Computed values

According to PBE+D3(BJ), barium oxide (P4/nmm) (same cell size and shape as PbO) has a calculated smallest direct gap of 2.685 eV. Experiment gives unstrained BaO (NaCl type, Fm-3m) a smallest direct gap of 3.98 eV (single crystal, 2 K, direct gap at X point).